Crystal, Symmetry, Theory, Sommerfeld constant γ [mJ/(mol K²)]
TlCu4Se3, P4/mmm, PBEsol with the coupling to phonons, 8.38
La4Th, R-3m, PBEsol with the coupling to phonons, 35.16
Ba2PtAuSb2, P-6m2, PBEsol with the coupling to phonons, 7.71
Ti2TaGe, P4/mmm, PBEsol with the coupling to phonons, 11.93
BaPd2As4, I4/mmm, PBEsol with the coupling to phonons, 8.24
LaAgAl2, R-3m, PBEsol with the coupling to phonons, 8.25
LiY2MgRh8, P-4m2, PBEsol with the coupling to phonons, 50.93
Nb3TcCo2, Fmm2, PBEsol with the coupling to phonons, 25.87
Sc3TlB, Pm-3m, PBEsol with the coupling to phonons, 20.47
CuAu5, P-62m, PBEsol with the coupling to phonons, 5.29
PbThSe, P4/nmm, PBEsol with the coupling to phonons, 3.09
TlPbSnTe3, P3m1, PBEsol with the coupling to phonons, 17.58
La3PdPt2Sn3, P-62m, PBEsol with the coupling to phonons, 8.79
PbPdTe, P2_13, PBEsol with the coupling to phonons, 2.87
ScIr2Zn, Fm-3m, PBEsol with the coupling to phonons, 6.37
Ca2N, R-3m, PBEsol with the coupling to phonons, 2.33
PbNbSe2, P-6m2, PBEsol with the coupling to phonons, 7.78
Ti3Si, Pm-3n, PBEsol with the coupling to phonons, 30.85
NbBeSi, P-6m2, PBEsol with the coupling to phonons, 3.31
SrMo2N2, R-3m, PBEsol with the coupling to phonons, 9.12
HfZrTc4, F-43m, PBEsol with the coupling to phonons, 37.98
BaAuSn3, P4/nmm, PBEsol with the coupling to phonons, 4.74
SrRh3Ga2, P6/mmm, PBEsol with the coupling to phonons, 11.72
LiCePd2P2, P-3m1, PBEsol with the coupling to phonons, 19.46